RbLiPbCl6(11-20) slab (space group No. 149), film 6.6 angstroms in thickness / LDA (remark: doubtful: it includes the strain energy of another functional's geometry) / γ_surf: 0.2 J/m^2